{"formula": "tetragonal ZnSnP2(100)/tetragonal Pb2ZrTiO6(110) [perovskite (100)] junction", "xc": "r2SCAN+rVV10", "work of separation W_sep [J/m²]": 0.426, "closest atomic contact across the interface [Å]": 2.64, "interface dipole Δ [eV]": -0.593}
{"formula": "cubic RbGeI3(110)/orthorhombic SrZrO3(001) junction", "xc": "r2SCAN+rVV10", "work of separation W_sep [J/m²]": 0.989, "closest atomic contact across the interface [Å]": 1.83, "interface dipole Δ [eV]": 1.57}
{"formula": "monoclinic Ag2SiS3(001)/cubic SiC2N4(110) junction, lattice match 2", "xc": "r2SCAN+rVV10", "work of separation W_sep [J/m²]": 0.153, "closest atomic contact across the interface [Å]": 2.19, "interface dipole Δ [eV]": 0.491}
{"formula": "tetragonal MnPt(001)/tetragonal ZnGa2Se4(100) junction", "xc": "r2SCAN+rVV10", "remark": "this method failed a lab check: work of separation", "work of separation W_sep [J/m²]": 1.52}